DFT results

| crystal | space group | case | theory | remark | result |
|---|---|---|---|---|---|
| Ta2Pd | P4/nmm | - | revTPSS | - | reflectance R at λ = 589 nm 57.94 %; refractive index at a wavelength of 589 nm 3.724; imaginary refractive index (589 nm) 3.619; refractive index at a wavelength of 193 nm 1.338; imaginary refractive index (193 nm) 2.774 |
| NiSnBiSb | Pm | 1 + 1 superlattice | PBEsol+DMFT | - | max. long-lived d moment (PM state) 0.130 μ_B; max. d-shell μ_inst 0.986 μ_B; QP mass enhancement 1.284 |
| Ca₂La₂Zn₂Al | R3̄m, rhombohedral | superlattice with a 2 + 2 repeat | DFT-HSE06 | - | DOS near E_F (about ±0.4 eV) 0.864 states/eV per atom |
| Ag2PbS3 | Cmc21 | - | N12-SX | doubtful: the gap is so narrow that the bands may be crossed or inverted | calculated band gap 0.09 eV |
| Zr₂Ti₂IrCu | P4/mmm, tetragonal | superlattice with a 1 + 1 repeat | DFT-r2SCAN | - | formation energy per atom -0.43 eV atom⁻¹ |
| LaSmMn2Ga2 | P4mm | 1 + 1 superlattice | PBEsol+DMFT | - | max. long-lived d moment (PM state) 3.007 μ_B; max. d-shell μ_inst 3.310 μ_B |
| Sc₆Ru₄FeCo | P4/mmm, tetragonal | superlattice with a 1 + 1 repeat | MACE-MPA-0 (machine-learned potential) | - | Voigt–Reuss–Hill shear modulus 55.72 GPa; VRH-averaged elastic modulus E 145.6 GPa; elastic modulus C11 239.4 GPa; elastic modulus C12 70.35 GPa; elastic modulus C13 71.46 GPa; elastic modulus C33 222.9 GPa |
| V2Cr2GaSnC2 | P-3m1 | 2 + 2 superlattice | DFT-r2SCAN | - | DOS near E_F (about ±0.4 eV) 0.665 states/eV per atom; electron spin polarization in an energy window around E_F 25.45 %; highest spin moment of any atom 2.667 μ_B |
| Mo₃MnInSnC₂ | P3m1, trigonal | superlattice with a 2 + 2 repeat | DFT-PBEsol | - | D_calc 9.023 g/cm^3; mean distance to the closest neighbouring atom 2.264 Å; cell length a 3.097 Å; lattice parameter c 26.60 Å; mean separation ⟨d⟩ between indium and its 12 closest neighbors 3.005 Å; mean separation ⟨d⟩ between tin and its 12 closest neighbors 2.980 Å |
| La2Lu2SiGeO | I4mm | 1 + 1 superlattice | DFT-HSE06 | - | calculated band gap 0.00 eV |
| BaSrHgSn | P4/mmm, tetragonal | superlattice with a 1 + 1 repeat | DFT-r2SCAN | - | D_calc 6.471 g/cm^3; mean distance to the closest neighbouring atom 3.514 Å; cell length a 5.832 Å; lattice parameter c 8.213 Å; mean separation ⟨d⟩ between strontium and its 8 closest neighbors 3.483 Å; mean separation ⟨d⟩ between barium and its 8 closest neighbors 3.655 Å |
| RuPtCoNi₂Al₃ | R3m, rhombohedral | superlattice with a 1 + 1 repeat | vdW-DF-cx | - | DOS near E_F (about ±0.4 eV) 0.788 states/eV per atom; electron spin polarization in an energy window around E_F -31.88 %; highest spin moment of any atom 1.417 μ_B |
| LaScAg2Cd2P4 | P3m1 | 1 + 1 superlattice | PBEsol0 | - | calculated band gap 1.68 eV |
| Ti₂Cu₃Ag₃ | P2₁/m, monoclinic | superlattice with a 2 + 2 repeat | DFT-PBEsol | - | V/N 14.6 Å3/atom |
| BaPdRuSi2 | I-4m2 | - | rMS-RPBEl | - | V/N 21.0 Å3/atom |
| Rh2PtAl4 | R-3m | - | DFT-HSE06 | - | formation energy per atom -1.14 eV atom⁻¹ |
| CsRbKCu₃AsP | R3m, rhombohedral | superlattice with a 1 + 1 repeat | DFT (LDA) | doubtful: it includes the strain energy of another functional's geometry | formation energy per atom -0.21 eV atom⁻¹ |
| TaMoRhCu5 | Cm | 2 + 2 superlattice | DFT-HSE06 | - | calculated band gap 0.00 eV |
| L12 Pt₃Pb | Pm3̄m, cubic | - | rMS-RPBEl | - | calculated band gap 0.00 eV |
| LuIrAl₂ | Cmcm, orthorhombic | - | DFT-r2SCAN | - | formation energy per atom -0.94 eV atom⁻¹ |
| Rh₃Mg₂In | P4/mmm, tetragonal | - | HSE12 | - | DOS near E_F (about ±0.4 eV) 0.300 states/eV per atom |
| La2Ir2Zn | Immm | - | DFT-r2SCAN | - | DOS near E_F (about ±0.4 eV) 0.589 states/eV per atom |
| Cu₄InSb | F4̄3m, cubic | - | MACE-MPA-0 (machine-learned potential) | - | bulk elastic modulus 84 GPa |
| ordered Ba₀.₅Sr₀.₅MgO₄ | C2, monoclinic | superlattice with a 2 + 2 repeat | DFT-r2SCAN | - | V/N 12.9 Å3/atom |
| ordered CuSi₀.₅Ge₀.₅AsS | R3m, rhombohedral | superlattice with a 1 + 1 repeat | DFT-r2SCAN | - | D_calc 4.698 g/cm^3; mean distance to the closest neighbouring atom 2.249 Å; cell length a 3.807 Å; lattice parameter c 37.31 Å; mean separation ⟨d⟩ between germanium and its 4 closest neighbors 2.392 Å; mean separation ⟨d⟩ between silicon and its 4 closest neighbors 2.342 Å |
| Mg₄Ta₂Pd₃Pt₃ | Pmma, orthorhombic | superlattice with a 2 + 2 repeat | r2SCAN+SOC | - | DOS near E_F (about ±0.4 eV) 0.432 states/eV per atom |
| ordered Cs₀.₅Rb₀.₅BrCl₂ | R3̄m, rhombohedral | superlattice with a 1 + 1 repeat | DFT-r2SCAN | - | V/N 32.1 Å3/atom |
| antifluorite magnesium methanide | - | - | DFT-r2SCAN | - | median photon energy of the optical transitions 4.864 eV |
| ZrMnCoSn | F4̄3m, cubic | - | r2SCAN+rVV10 | doubtful: the cells may be in different spin or electronic states, so their differences needn't come from the stated change | V/N 15.0 Å3/atom |
| NbCu₂Al | P4/mmm, tetragonal | - | DFT-r2SCAN | - | V/N 13.8 Å3/atom |
| Ni₂Sn₃ | P3̄m1, trigonal | - | DFT-PBEsol | - | formation energy per atom -0.11 eV atom⁻¹ |
| IrPtAl₂ | R3̄m, rhombohedral | superlattice with a 4 + 4 repeat | DFT-r2SCAN | - | formation energy per atom -1.01 eV atom⁻¹ |